Simulation summary

Compound, Symmetry, System, Theory, Remark, Result, experimental value
Al6 As5 Sb1, "P3m1, #156", "neutral point defect V_Al (site 4 of 6), 36-site supercell", HSE06, "doubtful: the step to a band edge, which was taken from another method's bands, may not hold here", theoretical HOMO-LUMO gap 0.000 eV, -
Pb1 Se1 Sn1 Te1, "R3m, #160", -, PBE, doubtful: this method may have relaxed the cell to another structure than the given one, theoretical largest E_g near the Fermi energy 0.446 eV; theoretical HOMO-LUMO gap 0.446 eV, -
tungsten digermanide, "I4/mmm, #139", "neutral point defect H_i, germanium-rich, 27 atoms/cell", PBEsol, -, ΔE_f 1.01 eV, -
Nb1 O8 Ta2 Ti1, "Imm2, #44", "(010) facet, 10.3-Å-thick slab", PBEsol, doubtful, highest spin moment of any atom 0.323 Bohr magnetons, -
scheelite zirconium orthogermanate, -, -, PBE, -, unit-cell parameter a 4.913 Å; cell length c 10.68 Å; ρ_calc 5.873 g cm⁻³; average nearest-neighbor distance 1.862 Å; smallest interatomic separation 1.805 Å, "a = 4.87, c = 10.57 Å (scheelite type)"
Ga1 O4 Tl1 Zn1, "R3m, #160", -, PBEsol, -, directional harmonic mean hole mass ⟨1/m_h*⟩⁻¹ 0.582 mₑ, -
hexagonal antiperovskite LiBa3N, -, "point defect In_Li, on 1 of 6 sublattice sites", r2SCAN, -, unit-cell parameter a 8.165 Å; cell length c 6.850 Å; mean distance between the dopant and its 12 nearest neighbours 4.101 Å; change in cell volume per atom -2.764 %, -
dipotassium hexafluorotitanate, "P-3m1, #164", "neutral point defect F_i, 27-site supercell", r2SCAN, -, total spin moment per cell 1 Bohr magnetons; highest spin moment of any atom 0.393 Bohr magnetons, -
Hf1 N2 W1, "P-6m2, #187", "neutral point defect V_N, 36-atom supercell, elemental reference states", PBE, -, ΔE_f 3.27 eV, -
ordered LaIn0.5Ga0.5O3, "R-3, #148", -, SevenNet-0 (machine-learned potential), -, heat of formation -2.60 eV atom⁻¹, -
Bi1 In2, "P-6m2, #187", "(11-20) facet, 8.1-Å-thick slab", LDA, -, "near-Fermi-level density of states (DOS, window half-width ≈ 0.2 eV) 0.532 states/eV per atom", -
ε-dititanium nitride, -, "neutral point defect H_i, 24-site supercell", PBEsol, -, maximum host-atom displacement 0.020 Å, -
ordered InP0.6As0.4, "Imm2, #44", "(100) facet, 6.4-Å-thick slab", PBE, -, average nearest-neighbor distance 2.579 Å; film thickness (nucleus to nucleus) 4.898 Å; smallest interatomic separation 2.540 Å, -
WMo3S8, Pmm2, "Cr substituting for Mo (site 3 of 3), 1 in 6", PBE+D3(BJ), doubtful, substitution energy E_sub 0.78 eV, -
Mo3 S4 Se2, -, atomically thin sheet, PBEsol, -, ionization energy 5.79 eV, -
ordered Sn0.25Si0.75, "Pmma, #51", "(100) facet, 7.9 Å thick hydrogen-passivated film", r2SCAN, -, theoretical lowest direct band-gap energy E_dir 1.152 eV, -
ScInN2, P4/mmm, "Ge substituting for N (next to 2 In and 4 Sc), 1 in 16", PBEsol, -, substitution energy E_sub 5.54 eV, -
Ba1 Ga1 O6 Sr1 V1, "F-43m, #216", -, PBEsol+U, -, electron band mass 1.62 mₑ, -
L12 Pt3Mn, -, "(111) facet, 6.8-Å-thick slab", PBE, -, average nearest-neighbor distance 2.750 Å; film thickness (nucleus to nucleus) 4.632 Å; smallest interatomic separation 2.729 Å, -
α-tungsten monoboride, "I4_1/amd, #141", "point defect Ta_W, x_Ta = 25%", LDA, -, "near-Fermi-level density of states (DOS, window half-width ≈ 0.4 eV) 0.292 states/eV per atom", -
ordered Na0.5Li2.5P, "P3m1, #156", "(11-20) facet, 8.6-Å-thick slab", PBEsol, -, surface energy per unit area 0.66 J/m², -
Al3 N2 P1, "P3m1, #156", -, r2SCAN, -, "near-Fermi-level density of states (DOS, window half-width ≈ 0.4 eV) 0.089 states/eV per atom", -
Ir3 La1, "C2/m, #12", "neutral point defect C_i, iridium-rich, 36 atoms/cell", PBEsol, -, ΔE_f 1.92 eV, -
BaHfO2, R3m, "(11-20) surface, 5.5 Å film", PBEsol, -, average nearest-neighbor distance 2.066 Å; film thickness (nucleus to nucleus) 5.153 Å; smallest interatomic separation 1.889 Å, -